Simulation summary

Formula, Space group, System, Theory, Result, observed
chalcopyrite AlCuS2(110) slab, I-42d, 3.7 Å thick layer, r2SCAN meta-GGA, ionization energy 6.06 eV, -
chalcopyrite SnCdAs2(110) slab, I-42d, 6.5 Å thick layer, DFT (PBE), theoretical band gap 0.45 eV, "bulk SnCdAs2 (I-42d): band gap 0.27 eV (300 K, reflectance spectra)"
PbSnS2, R-3m, "(10-10) surface, 8.3 Å film", DFT (PBE), ionization energy 4.39 eV, -
rhombohedral InAl3AsSb3, R3m, -, PBEsol+D3(BJ), theoretical smallest direct gap 0.688 eV, -